Calculations on Hf(101̄0) (P6₃/mmc) on an AlGaN₂(010) (Pmc2₁) [wurtzite (10-10)] substrate with r2SCAN+rVV10 yield a minimum interfacial distance of 2.02 Å and an interface dipole potential step ΔV of -0.49 eV.

With r2SCAN+rVV10, we obtain for P63/mmc Ru2B3(10-11) on Fm-3m SrSe(100) (remark: this method failed a lab check: work of separation) a work of separation of 1.34 J/m².

Calculations on TiGa3 on Ge(111) with r2SCAN with HSE06 band edges (remark: this method failed its lab check) yield an n-type barrier height of 0.67 eV and a p-type barrier height of -0.02 eV.

Calculations on Al₃Zr on a-HfSiO₄ with r2SCAN (remark: a learned potential made the glass; this method failed a lab check: effective work function on HfO₂) yield an effective work function (EWF) of 3.847 eV.

Calculations on Ru(101̄0)/monolayer MoSe₂ with r2SCAN+rVV10 with HSE06 band edges (remark: this method failed a lab check: a barrier's change between two contacts, against spectra) yield an n-type barrier height of 0.831 eV and a p-type barrier height of 0.974 eV.

Calculations on Hf₃Si₂(100) (P4/mbm) on a Co₂B(211) (I4/mcm) substrate with r2SCAN+rVV10 yield a work of separation of 4.54 J/m², a minimum interfacial distance of 2.26 Å and a contact potential difference Φ(film) − Φ(substrate) of -1.52 eV.

Calculations on Sm on β-Ga2O3(001) with r2SCAN with HSE06 band edges (remark: this method failed its lab check; 4f levels left out) yield an n-type barrier height of -0.12 eV and a p-type barrier height of 4.31 eV.

With r2SCAN+rVV10, we obtain for TaNi₂(001) (I4/mmm) on a Sb₂TeSe₂(0001) (R3m) substrate (remark: this method failed a lab check: work of separation) a work of separation of 1.82 J/m².